compound, space group, system, method, remark, result
baddeleyite (zirconia), -, "substitutional yttrium on the zirconium site adjacent to substitutional magnesium on the zirconium site, charge 0, spin 1/2, about C1 symmetry, nucleus: Zr with 7 O at 2.06 to 2.32 Å, 2.32 Å from the atom with the most spin", r2SCAN on HSE06 geometries, "the sign means little, as η is near 1", quadrupolar coupling constant of ⁹¹Zr -36.8 MHz
HfZrO4, Pc, "La on Zr's site next to La on Zr's site, polar orthorhombic phase, Hf and Zr in alternate (001) planes, charge -1, spin 1/2, about C1 symmetry, nucleus: Zr with 7 O at 2.02 to 2.28 Å, 2.12 Å from the atom with the most spin", HSE06, this charge is never the stable one, quadrupolar coupling constant of ⁹¹Zr 39.7 MHz; EFG asymmetry (Vxx − Vyy)/Vzz 0.77; atomic spin population (Voronoi partitioning) -0.013 electrons; PAW-sphere s spin population of the atom -0.003 electrons; d-projected spin magnetization within the atom's PAW sphere -0.010 electrons